Crystal & Space group & System & Method & Remark & Enthalpy relative to the fcc structure [meV/atom] \\
\hline
Kr & P6₃/mmc, #194 & at 8 GPa & MS0 & doubtful: it includes the strain energy of another functional's geometry & -0.12 \\